Calculated properties

the Σ5 (210)[001] symmetric tilt grain boundary in diamond-cubic C
functional: hybrid DFT (HSE06)
remark: from thin grains and few k-points, so it can be tenths of an eV off
calculated electronic band gap: 5.14 eV
highest occupied state energy referenced to the bulk valence-band maximum: -0.16 eV
lowest unoccupied level relative to the bulk CBM: -0.38 eV